orthorhombic Cu4 Ge1 Hg2 S8 Sn1 [Amm2] by GGA-PBEsol => enthalpy of mixing ΔH_mix from the I-42m end members Cu2HgSnS4 and Cu2HgGeS4 4.489 meV/atom